Computed values

ScZrRuFe (F-43m), -2.25% biaxial strain in the (001) plane, other dimensions held; DFT (PBEsol) (remark: without LO-TO splitting); highest-frequency Γ mode without LO–TO splitting: 284 cm-1
scandium vanadium oxide (ScVO₄) (Cmcm); DFT-LDA; hole effective mass (harmonic mean over directions): 1.904 mₑ
Sc2PdAu (Fm-3m); TM; E_form: -0.76 eV per atom
Pb₄ZnS₃Se₂ (I4mm); r2SCAN meta-GGA; electron effective mass m*: 0.24 mₑ
thallium silicide (Tl₆Si₅) (R3̄c); HSE06 hybrid DFT; C44: 26.96 GPa; Poisson's ratio νH in the Hill approximation: 0.271; longitudinal acoustic velocity (polycrystalline average): 3.193 km/s; speed of sound (shear waves, polycrystal): 1.789 km/s; θD from the mean sound velocity: 201.4 K
YMoC2 (P63/mmc); r2SCAN meta-GGA; E_form: -0.32 eV per atom
MgY₂SiO₆ (I4/m); r2SCAN meta-GGA; static εr: 25.7
intermetallic Mn₅Al₃ (Im3̄m); r2SCAN meta-GGA; min. optical phonon freq. at Γ (imag. as negative): 49.37 cm-1
intermetallic Au₃Cd₂ (I4/mmm), on the lattice of Au3Ag2; DFT (PBEsol); calculated energy band gap: 0.00 eV
strontium iridium rhodium boride (SrIrRhB₂) (I4̄m2); HSE06 hybrid DFT (remark: without LO-TO splitting); highest-frequency Γ mode without LO–TO splitting: 571 cm-1
barium copper oxide (BaCu₃O₄) (Cmmm), +3% uniaxial strain along [001]; sX-LDA (remark: doubtful); magnetic moment: 0.12 Bohr magnetons per atom
intermetallic FePd₃ (I4/mmm); r2SCAN meta-GGA; volume: 14.4 Å^3/atom